First-principles data

## PtNiCu6 (C2/m)
PBEsol results
bulk modulus B: 190 GPa

## ScCoFeGe2(100) surface (I-4m2), 3.9 Å slab
LDA results
net magnetization: 0.38 μ_B/atom

## La2Ir2Cu (Immm)
r²SCAN results
average volume per atom: 21.4 Å3/atom

## MgAlB4(11-20) surface (P6/mmm), 7.6 Å slab
PBEsol results
surface energy: 2.73 J/m^2